First-principles data

At the r2SCAN level, LiHSe (Cc) (-0.8% uniaxial strain along [001]) shows a strain-induced change in total energy of 0.093 meV per atom and an axial stress under uniaxial loading (tensile positive) of -0.204 GPa.
At the r²SCAN+D3(BJ) level, Cu2Rb2SeTe (#187) (remark: doubtful: the gap is so narrow that the bands may be crossed or inverted) shows a calculated smallest direct gap of 0.101 eV.
At the r2SCAN level, the cesium rubidium tin oxide CsRbSn2O3 (#166) ((10-10) plane strained biaxially by -0.8%) shows a strain-induced change in total energy of 0.586 meV per atom and a mean in-plane stress σ∥ (positive = tensile) of -0.473 GPa.
At the PBEsol level, the lanthanum copper tin germanide LaCu2SnGe (#107) (remark: without LO-TO splitting) shows an ω_max(Γ) of 218 1/cm.
According to r2SCAN, intermetallic BaAu5 (#216) has a density of states within about 0.2 eV of the Fermi energy of 0.452 states/eV per atom, a direction-averaged Drude plasma frequency of 3.954 eV and a ⟨ρλ⟩ (orientational average) of 22.26 10⁻¹⁶ Ω m².
According to r2SCAN, RuAgBi2O6 (R3) has a maximum atom-resolved spin moment of 1.643 Bohr magnetons.
At the LDA level, the tin lead germanide Sn8PbGe (#83) (remark: doubtful: it includes the strain energy of another functional's geometry) shows a mixing energy relative to Sn4Pb and Sn4Ge in the I4/m structure of 7.464 meV per atom.
At the r2SCAN level, intermetallic Ta3Mg (#123) (in the unit cell of Ta3In) shows a density of states within about 0.2 eV of the Fermi energy of 0.767 states/eV per atom and a mean carrier speed at the Fermi energy of 3.838 10⁵ m/s.
According to HSE06, the strontium zirconium titanium oxide Sr2ZrTiO6 (#6) has a calculated VBM–CBM gap of 5.38 eV.
According to rVV10, AsBa2PS6 (#146) (in the unit cell of Ca2AsPS6) has a mean nearest-neighbor separation of 2.320 Å and a ⟨d⟩ from the Ba site to its 6 NNs of 3.312 Å.
At the r²SCANh level, zinc-blende AlP (#216) (+1% (110) biaxial strain, out-of-plane dimension fixed) shows a calculated smallest direct gap of 4.261 eV, a strain-induced change in total energy of 2.684 meV per atom and a mean in-plane stress σ∥ (positive = tensile) of 2.175 GPa. Experiment gives unstrained AlP (cubic, F-43m) a smallest direct gap of 3.6 eV (4.2 K, at Γ point).
At the r2SCAN level, the cobalt bismuth oxide CoBi2O6 (#162) shows a formation enthalpy of -0.86 eV/atom.
According to HSE06, Li2Sr2BrCl5 (P1) (on the lattice of Li2Ca2BrCl5) has a calculated smallest direct gap of 6.428 eV.
According to HISS, Pt2S2Te4Zr (#156) (+2.25% (0001) biaxial strain, out-of-plane dimension fixed) has a calculated VBM–CBM gap of 0.00 eV.
According to HSE06, the cadmium mercury selenide Cd2HgSe3 (#9) ((001) plane strained biaxially by -0.75%) has a calculated smallest direct gap of 0.937 eV, a strain-induced change in total energy of 1.044 meV per atom and a mean in-plane stress σ∥ (positive = tensile) of -0.667 GPa.
At the HSE06+D3 level, B2Cl3I3 (#6) shows a mean atomic volume of 38.0 A^3/atom.
At the LDA level, CO4Si (#20) shows a hole effective mass mh* harmonically averaged over directions of 1.861 m_0, a highest Γ-point phonon frequency of the simulation cell of 1220 1/cm and a mixing energy relative to SiO2 and CO2 in the P41212 structure of 8.928 meV per atom.
At the r²SCAN+D3(BJ)-ATM level, AgCaSe4SrY (#10) shows a mean atomic volume of 25.9 A^3/atom.
According to SOGGA, Ruddlesden-Popper Ba2O4Zr (pressure: 3 GPa) has a total (electronic + ionic) dielectric constant of 39.5.
According to r2SCAN, BeS4SeZn4 (#160) has a lowest q = 0 optical phonon frequency ν_opt (minus sign if imaginary) of 46.54 1/cm.
According to HISS, the strontium nickel silicide SrNiSi2 (#166) (remark: without LO-TO splitting) has an ω_max(Γ) of 347 1/cm.
At the LDA level, the lead mercury tin selenide PbHgSn2Se4 (#47) shows a mean atomic volume of 25.3 A^3/atom.
According to PBEsol, Al2GaP2Sb (#44) has a polycrystalline longitudinal elastic wave velocity vl of 5.817 km s⁻¹, a speed of sound (shear waves, polycrystal) of 3.265 km s⁻¹ and a ΘD (elastic) of 380.6 K.
According to r2SCAN, PSiTl (#160) (remark: without LO-TO splitting) has an ω_max(Γ) of 466 1/cm.
At the PET-OMAD-S (machine-learned potential) level, intermetallic Sc8Zr2ZnHg (#139) (ε_[110] = +1%, uniaxial) (remark: without LO-TO splitting) shows an ω_max(Γ) of 207 1/cm.
According to HISS, CSbZr2 (#194) has a mean atomic volume of 17.7 A^3/atom.
At the HSE06 level, the titanium niobium silicide TiNbSi2 (#26) shows a calculated VBM–CBM gap of 0.00 eV.
At the DD-r²SCANH+SOC level, InO7SbY2 (#40) (in the unit cell of Y2InBiO7) shows a calculated smallest direct gap of 5.306 eV. Experiment gives unstrained InO7SbY2 (pyrochlore, Fd-3m) an optical gap of 2.62 eV.
According to GAM, monoclinic NiP2 has a lowest q = 0 optical phonon frequency ν_opt (minus sign if imaginary) of 123.8 1/cm.
At the HISS level, the francium lead chloride Fr2PbCl4 (#139) shows an electron effective mass m* of 0.33 m_0.
At the HISS level, B20 CoSi (#198) (ε_[111] = -1.5%, uniaxial) shows a mean atomic volume of 10.1 A^3/atom.
At the HSE06 level, AgCuIn2Te4 (I-4) shows a calculated smallest direct gap of 0.990 eV.